compound	system	functional	remark	²⁹Si a_iso [MHz]	axial spin-dipolar term b of the ²⁹Si A-tensor (A∥ = a_iso + 2b) [MHz]
diamond cubic Si	Sn–Ga defect pair (SnSi–GaSi), charge 0, spin 1/2, about C3v symmetry, nucleus: Si with 3 Si at 2.34 to 2.36 Å and 1 Ga at 2.36 Å, 3.94 Å from the atom with the most spin, mean of 3 alike	HSE06 hybrid DFT	probably depends on the cell's size; the isotropic part lacks core polarization	1.08	-3.33